When tetragonal BaZnPH (space group P4/nmm, tetragonal) is calculated with G₀W₀@HSE06, the minimum direct G0W0 band gap (HSE06 starting point) is 1.59 eV and the difference between the lowest direct and fundamental band gaps (E_dir − Eg) from G₀W₀ on top of HSE06 is 0.01 eV.
We ran r2SCAN+U on Al5CrO8(OH)2 (space group P1) and found that its largest local moment is 2.44 μ_B, its μ0M is 0.00 T and its energy of the lowest non-ferromagnetic order relative to the ferromagnetic state is -1 meV per magnetic atom.
When tetragonal Sr2MnRuO6 (space group I4/m, tetragonal) is calculated with HSE06 hybrid DFT, the magnetization M is 0.00 μB/atom.
We ran HSE06 hybrid DFT on HgSe (space group Pnma) and found that its theoretical Eg^dir is 2.25 eV. As measured, HgSe (F-43m) has a band gap of 0.0 eV (zero-gap material).
When rhombohedral La4Zr3O12 (space group R3, rhombohedral) is calculated with r2SCAN meta-GGA, the magnetization M is 0.00 μB/atom.
When trigonal TlPt2Se3 (space group P-3m1, trigonal) is calculated with HSE06 under pressure (with r2SCAN's cells and pressures), the HSE06 hydrostatic gap deformation potential ∂Eg/∂ln V is 8.46 eV, the HSE06 volume deformation potential of the minimum direct band gap is 4.49 eV and the absolute value of the hydrostatic deformation potential of the HSE06 band gap is 8.46 eV.
We ran r2SCAN+rVV10 on Cu2PdBr4 (space group C2/m) and found that its formation enthalpy is -0.34 eV/atom.
We ran r2SCAN+rVV10 on tetragonal Cd4MnTe5 (space group I-4, tetragonal) and found that its average volume per atom is 33.9 Å^3/atom.
When LiTi2Pt3As3 (space group Cm) is calculated with r2SCAN meta-GGA, the density is 9.60 g cm⁻³, the E_hull (compound itself excluded from the hull) is 26 meV atom⁻¹ and the cohesive energy (E_coh) is 4.93 eV/atom.
When CdGeO3 (space group R-3c) is calculated with r2SCAN meta-GGA, the formation enthalpy is -1.55 eV/atom.
When tetragonal CsSrBi (space group P4/nmm, tetragonal) is calculated with HSE06 hybrid DFT, the theoretical band-gap energy is 1.32 eV.
When triclinic K3Fe4(PO4)4 (space group P1, triclinic) is calculated with r2SCAN meta-GGA, the average volume per atom is 15.2 Å^3/atom.
When Mn2As2O7 (space group C2/m) (double counting: following, kelvin: 600) is calculated with PBEsol+DMFT at 600 K, paramagnetic, the paramagnetic bandgap Eg calculated with DMFT is 3.2 eV, the maximum single-axis long-lived local moment of the paramagnetic phase from DMFT is 4.9 μ_B and the highest DMFT-calculated instantaneous local moment along the quantization axis is 4.88 μ_B.
We ran HSE06 hybrid DFT on TbAlS3 (space group R3m) (remark: 4f levels left out) and found that its theoretical band-gap energy is 2.81 eV.
We ran r2SCAN meta-GGA on cubic RbB6 (space group Pm-3m, cubic) and found that its shear modulus is 119.1 GPa and its elastic modulus (E) is 278 GPa.
We ran r2SCAN meta-GGA on tetragonal Ba2CuTeO6 (space group I4/mmm, tetragonal) and found that its largest local moment is 0.66 μ_B, its μ0M is 0.00 T and its energy of the lowest non-ferromagnetic order relative to the ferromagnetic state is -26 meV per magnetic atom.
We ran r2SCAN+rVV10 fit to orders, mean field on monoclinic Tl3MnBr5 (space group C2/c, monoclinic) (transition: Néel) and found that its T_N^MF (total-energy mapping) is 35 K.
We ran r2SCAN meta-GGA on MgMoB4 (space group P6/mmm) and found that its bulk elastic modulus is 214 GPa.
When monoclinic AgO is calculated with PBEsol with ACBN0's U's, the ⟨U_p⟩ (ACBN0, most electronegative anion) is 3.2 eV.
When hexagonal FeInO3 (space group P63/mmc) is calculated with r2SCAN+U, the energy gain of the lowest magnetic state found (collinear or noncollinear) over the trial's own order is 13.0 meV per magnetic atom, the non-collinear energy gain ΔE at fixed cell and atomic positions is 16.8 meV per magnetic atom, the spin-spin angle θij of the nearest noncollinear pair is 120 °, the noncollinear (NCL) energy gain ΔE vs. the lowest collinear (CL) state is 13.0 meV per magnetic atom, the noncoplanar energy gain ΔE vs. the lowest collinear or coplanar spin arrangement is 0.0 meV per magnetic atom and the energy of the FM state above the lowest magnetic order (collinear or noncollinear) is 202 meV per magnetic atom.
When monoclinic H2SO4 (space group P2_1/c, monoclinic) is calculated with r2SCAN+D4, the magnetization M is 0.00 μB/atom.
We ran r2SCAN+rVV10 on rhombohedral RbKI2 (space group R-3m, rhombohedral) and found that its magnetization M is 0.00 μB/atom.
We ran r2SCAN+rVV10 on hexagonal Li2CuN (space group P6/mmm, hexagonal) and found that its density is 3.57 g cm⁻³, its E_hull (compound itself excluded from the hull) is 37 meV atom⁻¹ and its cohesive energy (E_coh) is 3.38 eV/atom.
When tetragonal Fe2Rh3 (space group I4/mmm, tetragonal) is calculated with r2SCAN meta-GGA, the magnetization M is 1.98 μB/atom.